Calculated properties

We ran r²SCAN on Mn_Ga at the perfect screw dislocation in cubic GaAs [F-43m] (Burgers vector 1/2⟨110⟩, line along ⟨110⟩, core structure: glide set, reconstructed with a double period, one defect per 16.0 Å of line) and found that its d_min(Mn–X) in bulk, X = any neighboring atom, charge state -1 is 2.49 Å, its Löwdin partial charge of Mn in the bulk for the -1 charge state is 1.06 e and its Hirshfeld magnetic moment of Mn in the bulk in charge state -1 is 4.35 μ_B.